DFT results

Q: What does rev-vdW-DF2 give for ZrHf3Se8 (R-3m, no. 166) (remark: doubtful: the gap is so narrow that the bands may be inverted)?
A: The electron effective mass is 0.36 m₀.

Q: What does PBEsol give for Cs4TaNb3N8 (P-4)?
A: The electron effective mass is 0.44 m₀.

Q: What does PBEsol give for LaLuGeN2O2 (P3m1, no. 156)?
A: The electron effective mass is 0.48 m₀.

Task: estimate the PBEsol result for CdMg4O5 (I4/mmm, no. 139).
Answer: electron effective mass 0.32 m₀

Task: estimate the r²SCAN result for Na8Ba2Bi3Sb (Pm, no. 6).
Answer: electron effective mass 0.10 m₀

Task: estimate the r²SCAN result for PbTi2SnO6 (Amm2, no. 38) (remark: doubtful).
Answer: electron effective mass 1.27 m₀

Q: What does PBEsol give for ZnAc2O4 (I4/mmm, no. 139) (+1% biaxial strain in the (001) plane, other dimensions held)?
A: The electron effective mass is 0.49 m₀.

Task: estimate the r²SCAN result for Lu4Sn3GeO14 (R-3m, no. 166).
Answer: electron effective mass 0.33 m₀